With ωB97M-V//ωB97X-D3(BJ), we obtain for gaseous MoHCl3 (name: trichlorohydridomolybdenum) a Mo 4d contribution to the orbital occupied by the extra electron at the optimized anion geometry of 67 %, a Cl 3p contribution to the orbital occupied by the extra electron at the optimized anion geometry of 28 % and an RMS radius of the excess-electron orbital in the relaxed anion of 1.7 angstrom.

Calculations on gaseous Mo(EtCp)2H2 (name: bis(ethylcyclopentadienyl)dihydridomolybdenum) with ωB97M-V//ωB97X-D3(BJ) (remark: the ion is at best metastable) yield a Mo 4d contribution to the orbital occupied by the extra electron at the optimized anion geometry of 63 %, a C 2p contribution to the orbital occupied by the extra electron at the optimized anion geometry of 32 % and an RMS radius of the excess-electron orbital in the relaxed anion of 1.9 angstrom.

Calculations on gaseous MoMe(CO) (name: carbonyl(methyl)molybdenum) with ωB97M-V//ωB97X-D3(BJ) (remark: a ground state's spin is unsure) yield a Mo 4d contribution to the orbital occupied by the extra electron at the optimized anion geometry of 44 %, a C 2p contribution to the orbital occupied by the extra electron at the optimized anion geometry of 32 %, an O 2p contribution to the orbital occupied by the extra electron at the optimized anion geometry of 20 %, a weight of the relaxed anion's excess-electron orbital outside the span of the occupied free-atom shells of 4 % and an RMS radius of the excess-electron orbital in the relaxed anion of 1.7 angstrom.

Calculations on gaseous MoMe5 (name: pentamethylmolybdenum) with ωB97M-V//ωB97X-D3(BJ) yield a Mo 4d contribution to the orbital occupied by the extra electron at the optimized anion geometry of 90 %, a H 1s contribution to the orbital occupied by the extra electron at the optimized anion geometry of 8 % and an RMS radius of the excess-electron orbital in the relaxed anion of 1.4 angstrom.